We ran r2SCAN+rVV10 on the etch step Br2(g) → Br (on a further Ge) + Br (on the site's own Ge), with the surface's Ge-Ge and Ge-Ge (the named bond) parted (the first reaction of Br2 near the Ge-Ge back bond of (*Ge)2GeF2; once the site has reacted with 1 F2) on Ge(111) with every top Ge atom bearing a single F (simulation cell with a 1.25 nm² cross-section parallel to the surface) (remark: this method missed its lab check on barriers; an adsorbed atom starts beneath the surface; another bond may react more easily) and found that its intrinsic barrier from the adsorbed state is 0.88 eV, its relative energy of the transition state, with the separated reactants as zero is 0.57 eV, its reverse activation energy is 1.41 eV and its overall energy barrier (largest energy rise from any state to any later state) is 0.88 eV. We ran ωB97X-D3(BJ) on the product complex (PC) for InCl3 + HBr → InBrCl2 + HCl (protolysis, gas phase) (spin singlet) and found that its H-Cl internuclear distance for the bond formed in going from reactants to products is 1.29 Å and its Mayer bond index of the H-Cl bond that the reaction creates is 0.93. When the band of the Hf-Cl stretch of Cl bonded to Hf (one mode per cell) at the reacting site after the step MoCl5 → MoCl4* + Cl* on bare m-HfO2(-111) (cell covering 1.3 square nanometres) is calculated with PBEsol (remark: the product may have lower forms), the mean bond distance of the stretching bonds is 2.385 Å. We ran r2SCAN-D4/SMD//B3LYP-D4 on the hydrolysis of the Si-H bond of SiH(GeH3)2-H (a cluster model of SiGe) by water assisted by NH3 in aqueous solution (3 extra explicit H2O, [etchant] = 1 M, associative alternative to the lowest pathway found) (remark: this method missed its lab check) and found that its ΔG‡(25 °C, largest rise from reactants or any earlier minimum) is 85.7 kJ mol⁻¹. When hydrogen interstitial defect in amorphous In-Si-Zn oxide of metal composition In:Si:Zn = 3:1:2 (model 5 (145 atoms/cell), Fermi level at EC, reservoir ½H2) is calculated with DD-PBE0 (remark: a learned potential made the glass; not checked against measurements; includes a lasting rearrangement of the glass), the most-stable-site formation energy (charge -1, OH plus two adjacent trapped electrons) is -0.83 eV. We ran PBEsol on a perovskite (SrZrO3)_8 cell with 1 O missing and In occupying 2 of the Zr positions (most stable of the arrangements considered, mechanically free, symmetry Pm, pseudocubic a, b, c from shortest to longest) (remark: the same calculation in PBEsol on the r2SCAN+rVV10 structure missed its lab check) and found that its optical dielectric constant along the a axis is 4.45, its relative permittivity at optical frequencies for E ∥ b is 4.66 and its ε^∞_cc is 4.65. When a free film of body-centred tetragonal (P42/mnm) ZnO (bare, from bulk and surface energies alone) is calculated with PBEsol on r2SCAN+rVV10 geometries (remark: the same calculation in r2SCAN+rVV10 missed its lab check; rough under about 2 nm), the thickness below which it is more stable than the wurtzite (P63mc) phase (at that phase's density) is 1.5 nm. We ran PBEsol on the band of the Si-N stretch of NH2 bonded to Si (mixed with the motion of the slab's own bonds; 2 modes per cell) at the reacting site after the step N-H* + RuCp2 → N-Ru(C5H5)* + CpH on β-Si3N4(0001) functionalized with NH2 at 6.0/nm² and NH at 6.0/nm² (cell covering 1.5 square nanometres) (remark: not checked against measurements; the product may have lower forms) and found that its IIR per cell (E ⊥ surface) is 8.6 km/mol. When the band of the bend of NH bonded to Hf and Si (mixed with the N-C stretch of CH3 bonded to N; 2 modes per cell) at the reacting site after the step N-H* + Hf(NEtMe)4 → N-Hf(NEtMe)3* + HNEtMe on Si(100)-(2×1), with one NH2 and one H on each dimer, and every NH2 on the same side of the row (1.2 nm² cell) is calculated with rev-vdW-DF2 (remark: not checked against measurements; the product may have lower forms), the IIR per cell (E ⊥ surface) is 48 km/mol. We ran r²SCAN on interstitial-type H defect near the interface of an orthorhombic Hf0.5Zr0.5O2(100) layer on non-crystalline SiO2 (o-Hf0.5Zr0.5O2, d = 2.3 Å from interface 1, coordinated by 1 O for q = +1 and by 1 Si for q = -1) (remark: one site in one model; the H stays a proton, with its electrons on the stack's own atoms; its depth differs with its charge; the same calculation in HSE06 missed its lab check) and found that its disproportionation energy U_eff for 2 D^q → D^(q+1) + D^(q−1), q = 0 is -3.65 eV. When MoOCl3* → MoCl3* + O* on Mo(110) precovered with 10.7 Si/nm² (1.12 nm² of surface per periodic cell) is calculated with harmonic transition-state theory on r2SCAN+rVV10//rev-vdW-DF2 (remark: the same calculation in rev-vdW-DF2 missed its lab check on clean surfaces' barriers; the surface itself rearranges; only an estimate, as no saddle converged; may be too fast, as any rise to the separated fragments isn't counted), the log10 of the forward rate constant in s⁻¹ at 200 °C is 12.8, the log10 of the forward rate constant in s⁻¹ at 300 °C is 12.7, the log10 of the forward rate constant in s⁻¹ at 400 °C is 12.7 and the log₁₀ of the surface reaction probability per collision from the gas phase at 300 °C is 0.0. We ran r²SCAN on a Ga atom (bonded to 4 O at 1.79 to 1.93 Å) (the higher in coupling of 2 such) in Ga2O3 with an amorphous structure (quenched sample no. 6, free of defects) (remark: such values missed their lab check; a learned potential made the glass) and found that its ⁷¹Ga quadrupolar coupling constant C_Q is 21.1 MHz and its EFG tensor asymmetry is 0.61.